Simulation summary

hexagonal NaCdP (No. 194) | DFT (PBEsol) | isotropic shear modulus μ (Hill approximation) 19.82 GPa | E_VRH 50.23 GPa | c11 115.9 GPa | c12 61.70 GPa | c13 16.08 GPa
tetragonal WCu2Ag (No. 123) | PET-MAD-S 1.6 (machine-learned potential) | isotropic shear modulus μ (Hill approximation) 61.14 GPa | E_VRH 163.1 GPa | c11 296.5 GPa | c12 87.47 GPa | c13 131.1 GPa | c33 193.8 GPa
trigonal Ga3Al2BAs6 (No. 156) | DFT (PBEsol) | isotropic shear modulus μ (Hill approximation) 43.52 GPa | E_VRH 109.6 GPa | c11 135.2 GPa | c12 48.34 GPa | c13 38.10 GPa | c33 163.3 GPa
tetragonal TiPt2Ag (No. 139) | PET-OMat-S (machine-learned potential) | isotropic shear modulus μ (Hill approximation) 81.08 GPa | E_VRH 213.7 GPa | c11 256.4 GPa | c12 169.1 GPa | c13 154.5 GPa | c33 292.4 GPa
orthorhombic ordered Hf0.5Zr0.5Ir2Ga (No. 65) | SevenNet-l3i5 (machine-learned potential) | isotropic shear modulus μ (Hill approximation) 57.03 GPa | E_VRH 156.7 GPa | ω_max(Γ) of the simulation cell 239.4 cm⁻¹ | energy of mixing ΔE_mix (reference states: HfIr2Ga and ZrIr2Ga, both in space group I4/mmm) -1.774 meV per atom | polycrystalline Poisson's ratio ν (Hill average) 0.373 | polycrystalline longitudinal sound velocity 4.284 km/s
triclinic ScAsS3Se (No. 1) | SevenNet-l3i5 (machine-learned potential) | isotropic shear modulus μ (Hill approximation) 11.69 GPa | E_VRH 29.73 GPa | polycrystalline Poisson's ratio ν (Hill average) 0.272 | polycrystalline longitudinal sound velocity 3.402 km/s | isotropic aggregate VS 1.904 km/s | elastic-constant Debye temperature TD 214.8 K
tetragonal In6AlAs7 (No. 119) | PET-MAD-S 1.6 (machine-learned potential) | isotropic shear modulus μ (Hill approximation) 26.18 GPa | E_VRH 68.19 GPa | c11 98.21 GPa | c12 27.03 GPa | c13 46.58 GPa | c33 80.24 GPa
rhombohedral Hg7Se6Te (No. 160) | MACE-MPA-0 (machine-learned potential) | isotropic shear modulus μ (Hill approximation) 13.69 GPa | E_VRH 36.81 GPa | c11 63.40 GPa | c12 30.27 GPa | c13 25.22 GPa | c33 66.20 GPa
ZrSc3Au4 (I4mm) | MACE-MPA-0 (machine-learned potential) | isotropic shear modulus μ (Hill approximation) 36.16 GPa | E_VRH 96.00 GPa | ω_max(Γ) of the simulation cell 185.5 cm⁻¹ | polycrystalline Poisson's ratio ν (Hill average) 0.327 | polycrystalline longitudinal sound velocity 3.680 km/s | isotropic aggregate VS 1.864 km/s
orthorhombic LaYC4 (No. 65) | PET-OMat-S (machine-learned potential) | isotropic shear modulus μ (Hill approximation) 26.63 GPa | E_VRH 73.41 GPa | polycrystalline Poisson's ratio ν (Hill average) 0.378 | polycrystalline longitudinal sound velocity 5.273 km/s | isotropic aggregate VS 2.332 km/s | elastic-constant Debye temperature TD 313.7 K
NbV2Mo (F-43m) | PET-OMAD-S (machine-learned potential) | isotropic shear modulus μ (Hill approximation) 30.20 GPa | E_VRH 85.78 GPa | c11 256.6 GPa | c12 140.8 GPa | c44 18.92 GPa | polycrystalline Poisson's ratio ν (Hill average) 0.420
Mg2FeH6 (Fm-3m) | PET-OMAD-S (machine-learned potential) | isotropic shear modulus μ (Hill approximation) 62.41 GPa | E_VRH 147.6 GPa | c11 172.0 GPa | c12 30.19 GPa | c44 57.31 GPa | polycrystalline Poisson's ratio ν (Hill average) 0.182
trigonal FeMoAl (No. 164) | MACE-MPA-0 (machine-learned potential) (remark: not the ground state) | isotropic shear modulus μ (Hill approximation) 55.71 GPa | E_VRH 152.0 GPa | c11 311.7 GPa | c12 170.0 GPa | c13 110.5 GPa | c33 285.7 GPa
monoclinic BiTeS2 (No. 5) | PET-OMat-S+D3(BJ) (machine-learned potential) | isotropic shear modulus μ (Hill approximation) 9.52 GPa | E_VRH 24.70 GPa | polycrystalline Poisson's ratio ν (Hill average) 0.296
tetragonal ordered Cs0.5K0.5HBr2 (No. 97) | DFT (PBEsol) | isotropic shear modulus μ (Hill approximation) 3.64 GPa | E_VRH 9.90 GPa | c11 16.42 GPa | c12 14.92 GPa | c13 7.41 GPa
orthorhombic Cu2MnSiSe2Te2 (No. 42) | PET-OMat-S+D3(BJ) (machine-learned potential) | isotropic shear modulus μ (Hill approximation) 20.60 GPa | E_VRH 55.66 GPa | polycrystalline Poisson's ratio ν (Hill average) 0.351 | polycrystalline longitudinal sound velocity 4.043 km/s | isotropic aggregate VS 1.935 km/s | elastic-constant Debye temperature TD 226.1 K